According to r²SCAN, Ba1 Co1 Ge2 Ru1 (I$\bar{4}$m2, No. 119) has a volume of 20.5 Å³ per atom.
At the r²SCAN level, Ca1 Co1 H4 (Cmcm, No. 63) shows a volume of 8.4 Å³ per atom.